| Compound | Symmetry | Case | Method | Volume [Å³/atom] |
|---|---|---|---|---|
| BaHfTe2 | Cmcm | - | DFT-r2SCAN | 35.5 |
| MoRuAu2O6 | P-1 | - | r2SCAN+U | 12.9 |
| Ti9In3O2 | C2/m | - | DFT-r2SCAN | 15.7 |
| Sn6IrRu | Cmce | NSP calculation | DFT-r2SCAN | 22.4 |